Computed values

Compound & Symmetry & Functional & Remark & Energy per atom referenced to the I4/m atomic arrangement [meV atom⁻¹] \\
\hline
strontium zirconium hafnium oxide Sr$_{2}$ZrHfO$_{6}$ & P4/mbm & PBE & doubtful: it includes the strain energy of another functional's geometry & 0.051 \\
Sr2HfTiO6 & P4/mbm & PBE & - & -0.707 \\
strontium gallium tantalate & P4/mbm & LDA & doubtful: it includes the strain energy of another functional's geometry & 25.55 \\
strontium zirconium titanium oxide Sr$_{2}$ZrTiO$_{6}$ & P4/mbm & HSE03 & doubtful: it includes the strain energy of another functional's geometry & 3.888 \\